Computed values

When Nb₄TaIr₁₁ (Amm2) (two dopants in close proximity) is calculated with mBEEF (remark: doubtful: it includes the strain energy of another functional's geometry), the interaction energy of the pair (negative for attraction) is 0.345 eV.
When a neutral O vacancy in MoOCl3 (C2) (30-atom cell, from the pure elements) is calculated with rVV10, the defect formation energy is 3.7 eV.
We ran OFR2 on PtAu₅ (Cmmm) and found that its calculated band gap is 0.0 eV.
We ran r²SCAN on the Ru_Ti defect in rhombohedral BaTiO₃ (R3m) (1 in every 9 substituted) and found that its net spin moment of the cell is 2 μB and its largest spin moment on one atom is 1.228 μB.
When the Sc_Ti defect in TiTaCo₃Cu (R3m) (1 in every 4 substituted) is calculated with BEEF-vdW, the density of states within about 0.4 eV of the Fermi level is 1.337 states/eV per atom.
We ran PET-OMat-S+D3(BJ) (machine-learned potential) on a neutral Li interstitial in BSF (Amm2) (24-atom cell, from the pure elements) and found that its defect formation energy is -1.0 eV.
When the HfGeO₄ (010) surface (P2₁2₁2) (film thickness 10.0 Å) is calculated with MS0, the calculated smallest direct gap is 3.476 eV.
When BaCa₄Te₅ (C2/m) is calculated with LDA (remark: doubtful: it includes the strain energy of another functional's geometry), the energy of formation is -1.7 eV per atom.
When the RbBeI₃ (001) surface (C2/m) (film thickness 6.0 Å) is calculated with PET-OMAD-S (machine-learned potential), the surface energy is 0.0 J/m².
We ran r²SCAN on Sr₂Pd₆Sn (C2/m) and found that its elastic Debye temperature is 237.7 K.
When the Ga_Ge defect in Ag₂GeSiTe₄ (Fmm2) (1 in every 4 substituted) is calculated with PBEsol, the density of states within about 0.4 eV of the Fermi level is 0.228 states/eV per atom.
We ran r²SCAN on SrCu2Al3 (Cmcm) and found that its lattice constant a is 10.52 Å, its lattice constant b is 8.094 Å and its lattice constant c is 5.154 Å.
When K₄MgCdSn₂ (P6̄m2) is calculated with PET-MAD-S 1.6 (machine-learned potential) (remark: without LO-TO splitting), the top optical phonon is 199 cm⁻¹.
We ran PBEsol on MgAg₂SnSe₄ (I4̄2m) and found that its calculated widest gap near the Fermi level is 0.467 eV and its calculated gap between filled and empty levels is 0.000 eV.
When a neutral Cu-on-P antisite in NpCuPO (P4/nmm) (32-atom cell, from the pure elements) is calculated with vdW-DF2 (remark: doubtful: it includes the strain energy of another functional's geometry), the defect formation energy is 1.0 eV.
We ran r²SCAN on the Ga_In defect in LaNi₂In (Pmma) (1 in every 8 substituted) and found that its lattice constant a is 5.259 Å, its lattice constant b is 4.097 Å, its lattice constant c is 7.120 Å, its mean distance from the doped site to its 4 nearest neighbours is 2.471 Å and its change in volume per atom is -0.947 %.
We ran HSE06 on the Gaᵢ× defect in Ba₂Pd₄Zn₃Ga (P4̄m2) (relative to the pure elements, supercell of 30 atoms) (remark: doubtful: it includes the strain energy of another functional's geometry) and found that its defect formation energy is 1.0 eV.
We ran HSE12 on the (100) surface of La2Ni2Sn (P4/mbm) (7.5 Å film) and found that its work function is 2.4 eV.
When Hf₂TiSe₆ (P3̄1m) is calculated with rVV10 (remark: without LO-TO splitting), the top optical phonon is 230 cm⁻¹.
When the As_Al× defect (next to 6 As) in Al₂PAs (R3̄m) (32 atoms per supercell) is calculated with r²SCAN, the mean outward shift of the defect site's first shell of neighbours is 0.041 Å and the largest shift of a host atom is 0.094 Å.
We ran r²SCAN on the RuRhAl₂ (110) surface (Fm3̄m) (film thickness 8.4 Å) and found that its mean distance to the nearest neighbour is 2.550 Å, its distance between the film's outermost nuclei is 6.262 Å and its shortest distance between two atoms is 2.529 Å.
When a neutral O interstitial in Ta4CoAl (P4/mcc) (24-atom cell) is calculated with optPBE-vdW, the density of states within about 0.4 eV of the Fermi level is 0.820 states/eV per atom.
We ran HSE06 on the Se_As defect in TaNb₅AsP₅ (P1) (1 in every 4 substituted) and found that its substitution energy is -0.1 eV.
When Sr2TaN3 (C2/c) is calculated with vdW-DF-cx, the energy of formation is -1.6 eV per atom.
We ran HSE12s on CaNi₂In₂ (C2/m) and found that its density of states within about 0.2 eV of the Fermi level is 0.412 states/eV per atom.
We ran PBEsol on CaCu₂O₃ (Pmmn) and found that its density of states within about 0.4 eV of the Fermi level is 0.278 states/eV per atom.
When the (11-20) surface of Zn2In2O5 (R3m) (3.4 Å film) is calculated with N12, the ionization potential is 5.6 eV.
When the CsPdTe (010) surface (C2/m) (film thickness 9.1 Å) is calculated with SevenNet-0 (machine-learned potential), the surface energy is 0.4 J/m².
We ran r²SCAN on Zr₂Ir₂SiGe (Pmn2₁) and found that its transverse speed of sound in a polycrystal is 3.107 km/s and its elastic Debye temperature is 405.3 K.
We ran r²SCAN on the V₂Ir₃Al (110) surface (P4/mmm) (film thickness 3.9 Å) and found that its mean distance to the nearest neighbour is 2.466 Å, its distance between the film's outermost nuclei is 2.336 Å and its shortest distance between two atoms is 2.417 Å.
We ran HISS on Hf₂NiGeSi (C2/m) and found that its density of states within about 0.2 eV of the Fermi level is 0.364 states/eV per atom.
When CaAu4Ag2 (I4/mmm) is calculated with PBEsol (remark: without LO-TO splitting), the top optical phonon is 224 cm⁻¹.